First-principles data

V2CSn MAX phase [P63/mmc] by HSE06 -> lowest ω_opt(Γ) (< 0 if imaginary) 77.23 cm⁻¹
Ga3AlAs3Sb [R3m, #160] by PET-MAD-S 1.6 (machine-learned potential) -> lowest ω_opt(Γ) (< 0 if imaginary) 45.10 cm⁻¹, average κ_L at 300 K 23.35 W/m·K, κ_L perpendicular to c at 300 K 27.45 W/m·K, c-axis κ_lat at 300 K 15.15 W/m·K, average lattice thermal conductivity of the isotopically pure crystal at 300 K 23.78 W/m·K
CdCN2 [R-3m, #166], under biaxial strain of -0.5% in the (0001) plane by evGW0@r2SCAN -> calculated lowest direct band-gap energy E_dir 4.117 eV
tantalum niobium bismuth nitride TaNb3BiN3 [Cm, #8] by r²SCAN -> volume 15.1 Å³ per atom
tantalum nickel phosphide TaNi2P2 [P-3m1, #164] by HSE06 -> lowest ω_opt(Γ) (< 0 if imaginary) 141.3 cm⁻¹
LaYHgZn [F-43m] by HSE06 -> calculated band-gap energy 0.00 eV
intermetallic Ti3Cu [Fm-3m, #225], keeping the Ti3Ir lattice by r2SCAN-L (remark: doubtful: the cells may be in different spin or electronic states, so their differences needn't come from the stated change) -> total magnetic moment per atom 0.69 μB/atom
intermetallic Zr2AuCu [Pmm2, #25] by vdW-DF-cx -> density of states within about 0.2 eV of the Fermi energy 1.069 states/eV per atom, Fermi-surface average of v_F 2.777 10⁵ m/s